Task: estimate the DFT-r2SCAN result for CeTiGe (I4/mmm).
Answer: average Bader volume of Ce 24.3 Å3, average Bader volume of Ti 15.3 Å3 and average Bader volume of Ge 29.1 Å3

Task: estimate the DFT-r2SCAN result for CsNbMoO6 (P3).
Answer: average Bader volume of Cs 36.9 Å3, average Bader volume of Nb 9.6 Å3, average Bader volume of Mo 8.9 Å3 and average Bader volume of O 16.3 Å3

Task: estimate the r2SCAN+rVV10 result for PbO (Fmm2, No. 42).
Answer: average Bader volume of Pb 27.7 Å3 and average Bader volume of O 14.0 Å3

Q: What does DFT-r2SCAN give for ScTa₂Co₉ (R-3m, No. 166)?
A: The average Bader volume of Sc is 10.5 Å3, the average Bader volume of Ta is 14.8 Å3 and the average Bader volume of Co is 12.6 Å3.

Task: estimate the r2SCAN+rVV10 result for Ca₂InGaTe₅ (Cmc2₁, No. 36).
Answer: average Bader volume of Ca 15.6 Å3, average Bader volume of In 20.4 Å3, average Bader volume of Ga 17.0 Å3 and average Bader volume of Te 41.6 Å3

Q: What does DFT-r2SCAN give for Na₁.₅Li₁.₅InF₆ garnet?
A: The average Bader volume of Na is 8.4 Å3, the average Bader volume of Li is 2.9 Å3, the average Bader volume of In is 11.1 Å3 and the average Bader volume of F is 16.1 Å3.

Task: estimate the DFT-r2SCAN result for Sr₆Ni₂Ag (Immm, No. 71).
Answer: average Bader volume of Sr 28.3 Å3, average Bader volume of Ni 37.2 Å3 and average Bader volume of Ag 59.9 Å3

Task: estimate the r2SCAN+U result for Ba₄Cu₃SnO₉ (Pm-3n, No. 223).
Answer: average Bader volume of Ba 22.6 Å3, average Bader volume of Cu 12.9 Å3, average Bader volume of Sn 9.5 Å3 and average Bader volume of O 12.9 Å3

Q: What does DFT-r2SCAN give for RbBa2PtO4 (I4/mmm)?
A: The average Bader volume of Rb is 21.4 Å3, the average Bader volume of Ba is 23.9 Å3, the average Bader volume of Pt is 19.9 Å3 and the average Bader volume of O is 14.3 Å3.

Q: What does r2SCAN+U+rVV10 give for TlAgFeBr₄ (I-4, No. 82)?
A: The average Bader volume of Tl is 31.7 Å3, the average Bader volume of Ag is 22.7 Å3, the average Bader volume of Fe is 15.5 Å3 and the average Bader volume of Br is 37.0 Å3.

Q: What does DFT-r2SCAN give for SrAgGa (P-6m2)?
A: The average Bader volume of Sr is 20.1 Å3, the average Bader volume of Ag is 29.5 Å3 and the average Bader volume of Ga is 27.7 Å3.

Task: estimate the DFT-r2SCAN result for Fr₂NaMnH₆ (P-3m1, No. 164).
Answer: average Bader volume of Fr 46.7 Å3, average Bader volume of Na 10.2 Å3, average Bader volume of Mn 11.3 Å3 and average Bader volume of H 13.2 Å3

Q: What does DFT-r2SCAN give for NiIr₅S₈ (F-43m, No. 216)?
A: The average Bader volume of Ni is 13.4 Å3, the average Bader volume of Ir is 16.3 Å3 and the average Bader volume of S is 17.3 Å3.

Q: What does r2SCAN+rVV10 give for C₁₄H₁₀Cl₂N₂ (P2₁/c, No. 14)?
A: The average Bader volume of C is 10.2 Å3, the average Bader volume of H is 6.1 Å3, the average Bader volume of N is 14.8 Å3 and the average Bader volume of Cl is 29.0 Å3.

Q: What does DFT-r2SCAN give for Ti₂Fe₃Ge₂ (R3m, No. 160)?
A: The average Bader volume of Ti is 9.9 Å3, the average Bader volume of Fe is 13.2 Å3 and the average Bader volume of Ge is 17.2 Å3.

Q: What does DFT-r2SCAN give for YZn₁₀Ga₂ (Fmmm, No. 69)?
A: The average Bader volume of Y is 16.5 Å3, the average Bader volume of Zn is 15.3 Å3 and the average Bader volume of Ga is 16.6 Å3.

Q: What does DFT-r2SCAN give for Nb₃Mo₂Fe (Cmmm, No. 65)?
A: The average Bader volume of Nb is 15.1 Å3, the average Bader volume of Mo is 18.1 Å3 and the average Bader volume of Fe is 15.2 Å3.

Q: What does DFT-r2SCAN give for Hf₂S₃ (R-3, No. 148)?
A: The average Bader volume of Hf is 13.0 Å3 and the average Bader volume of S is 25.2 Å3.

Q: What does DFT-r2SCAN give for La₂Ni₂Ga₃ (C2/m, No. 12)?
A: The average Bader volume of La is 23.2 Å3, the average Bader volume of Ni is 16.4 Å3 and the average Bader volume of Ga is 18.6 Å3.

Task: estimate the DFT-r2SCAN result for Ba₅In₆ (P-6m2, No. 187).
Answer: average Bader volume of Ba 33.5 Å3 and average Bader volume of In 40.1 Å3

Task: estimate the DFT-r2SCAN result for Ta2PtAl (Immm).
Answer: average Bader volume of Ta 15.7 Å3, average Bader volume of Pt 24.3 Å3 and average Bader volume of Al 8.9 Å3

Task: estimate the DFT-r2SCAN result for Mg₂RhIr (Cm, No. 8).
Answer: average Bader volume of Mg 5.4 Å3, average Bader volume of Rh 23.6 Å3 and average Bader volume of Ir 26.7 Å3

Q: What does r2SCAN+rVV10 give for ordered Cs₁.₅Rb₀.₅AuAs (Pm, No. 6)?
A: The average Bader volume of Cs is 37.1 Å3, the average Bader volume of Rb is 29.4 Å3, the average Bader volume of Au is 32.0 Å3 and the average Bader volume of As is 36.2 Å3.

Q: What does DFT-r2SCAN give for Ta₂CoRh (P4/mmm, No. 123)?
A: The average Bader volume of Ta is 14.2 Å3, the average Bader volume of Co is 13.9 Å3 and the average Bader volume of Rh is 17.7 Å3.

Task: estimate the DFT-r2SCAN result for Rb2RhF6 (P-3m1).
Answer: average Bader volume of Rb 23.9 Å3, average Bader volume of Rh 10.4 Å3 and average Bader volume of F 14.4 Å3

Q: What does DFT-r2SCAN give for Ca₂Pd₃P₄ (I4/mmm, No. 139)?
A: The average Bader volume of Ca is 13.2 Å3, the average Bader volume of Pd is 17.9 Å3 and the average Bader volume of P is 20.8 Å3.

Q: What does DFT-r2SCAN give for Ni9Ge2Sb (P4/mmm)?
A: The average Bader volume of Ni is 10.9 Å3, the average Bader volume of Ge is 12.6 Å3 and the average Bader volume of Sb is 15.6 Å3.

Task: estimate the DFT-r2SCAN result for BaPt₂S₄ (P2₁/m, No. 11).
Answer: average Bader volume of Ba 26.9 Å3, average Bader volume of Pt 21.6 Å3 and average Bader volume of S 22.1 Å3

Q: What does DFT-r2SCAN give for Pd₈In₂S (Immm, No. 71)?
A: The average Bader volume of Pd is 16.6 Å3, the average Bader volume of In is 14.8 Å3 and the average Bader volume of S is 13.6 Å3.

Q: What does DFT-r2SCAN give for Y2Ni4CuGa3 (P-4m2)?
A: The average Bader volume of Y is 15.0 Å3, the average Bader volume of Ni is 15.8 Å3, the average Bader volume of Cu is 14.5 Å3 and the average Bader volume of Ga is 16.2 Å3.

Task: estimate the DFT-r2SCAN result for Ti₄Au₂Zn₅ (P2/m, No. 10).
Answer: average Bader volume of Ti 12.1 Å3, average Bader volume of Au 21.3 Å3 and average Bader volume of Zn 17.0 Å3

Task: estimate the r2SCAN+rVV10 result for La₈CSe₄S₃ (R-3m, No. 166).
Answer: average Bader volume of La 22.8 Å3, average Bader volume of C 22.2 Å3, average Bader volume of Se 32.8 Å3 and average Bader volume of S 27.9 Å3